Simulation summary

Ti3Fe5RuGe3 [Imm2, orthorhombic]; PET-OMat-S+D3(BJ) (machine-learned potential); ΘD (elastic) 571.9 K
Fe4PtNi [Pmmm, orthorhombic]; DFT (PBEsol); ΘD (elastic) 345.4 K
Ca3Ni2Sn4 [C2/m]; DFT (PBEsol); ΘD (elastic) 250.8 K
FrAgSnCl5F [P1, triclinic]; r2SCAN meta-GGA; ΘD (elastic) 115.4 K
NbFeNiGa [I-4m2, tetragonal]; DFT (PBEsol); ΘD (elastic) 410.9 K
SrRhZnIn [R3m, rhombohedral]; DFT (PBEsol); ΘD (elastic) 206.8 K
Mn2FeGe [F-43m, cubic]; DFT (PBEsol) (remark: doubtful); ΘD (elastic) 549.8 K
Mg4La4N4S3O [Cm]; MACE-MPA-0 (machine-learned potential); ΘD (elastic) 244.4 K
Ti2NbP [Cmcm, orthorhombic]; MACE-MPA-0 (machine-learned potential); ΘD (elastic) 453.5 K
RbKPtTe2 [Imm2]; DFT (PBEsol); ΘD (elastic) 137.4 K
ZrTi2Nb6 [C2/m, monoclinic]; DFT (PBEsol); ΘD (elastic) 234.7 K
Nb2Ni3Al [P63/mmc]; DFT (PBEsol); ΘD (elastic) 490.9 K